La2Cu2Ga (P4/mbm), (101) facet, 5.2 Å thick film by r2SCAN → mean nearest-neighbor separation 2.661 Å, extent of the slab's atomic coordinates along the surface normal 4.049 Å, smallest interatomic separation 2.412 Å